DFT results

Calculations on 2H-SiGe with DFT (PBEsol) yield a ΔE (vs. Pmma phase) of 19.45 meV/atom.
With GFN1-xTB (tight binding), we obtain for hexagonal SiSn [P6₃/mmc, #194] a ΔE (vs. Pmma phase) of -93.18 meV/atom.